Simulation summary

| Compound | Space group | Case | Theory | Remark | Result |
|---|---|---|---|---|---|
| half-Heusler ZrRuSb | - | (110) surface plane, 19.9 Å film | TM | doubtful: it includes the strain energy of another functional's geometry | surface energy 1.7 J/m2 |
| hexagonal Bi$_{3}$Se$_{3}$O | P6$_{3}$/m, no. 176 | Bi$_{Se}^{0}$, 28-atom cell | DFT-PBEsol | doubtful | density of states within about 0.4 eV of the Fermi level 0.286 states/eV per atom |